First-principles data

According to r²SCAN+rVV10, cubic PuScCs2Br6 in #225 has an enthalpy of formation of -1.88 eV/atom.
At the r²SCAN+U level, tetragonal V3Ni2Ca3O12 in #122 shows an average QTAIM atomic volume of Ca of 11.4 Å^3, an average QTAIM atomic volume of Ni of 8.8 Å^3, an average QTAIM atomic volume of V of 7.7 Å^3 and an average QTAIM atomic volume of O of 13.5 Å^3.
According to r²SCAN, tetragonal Pt4NiFe4 in #139 has an enthalpy of formation of -0.23 eV/atom.
According to r²SCAN, Ca2AgWO6 in P21/c has a maximum local spin magnetic moment μ_spin within a sphere of 0.39 μ_B and an E(best non-AM order) − E(best AM order) of -9.1 meV per magnetic atom.
At the r²SCAN+rVV10 level, K2TlInBr4 in P2/m shows an energy separation between the two highest valence bands of 0.62 eV.
According to r²SCAN+rVV10 shifted to the HSE06 gap, triclinic C9H13N4NdO9 in #2 (remark: 4f levels left out) has a photon energy hν at the 1 per micron onset of direct absorption of 4.10 eV, a theoretical blueshift of the absorption onset from the bandgap of 0.11 eV, a photon energy hν at the 10 per micron onset of direct absorption of 4.33 eV, an optical absorption coefficient for vertical transitions at a wavelength of 589 nm of 0.00 per μm and a maximum theoretical PV efficiency for a 0.5-micrometer-thick absorber (direct absorption only) of 0.0 %.
At the HSE level, K2Hg(NO3)2 in C2/m shows a theoretical E_g (direct) of 4.31 eV, a theoretical E_gap with SO coupling of 4.05 eV and a theoretical min. direct gap (incl. SOC) of 4.30 eV.
According to r²SCAN, orthorhombic Au10MgSr in #47 has an average QTAIM atomic volume of Sr of 19.0 Å^3, an average QTAIM atomic volume of Mg of 9.0 Å^3 and an average QTAIM atomic volume of Au of 22.0 Å^3.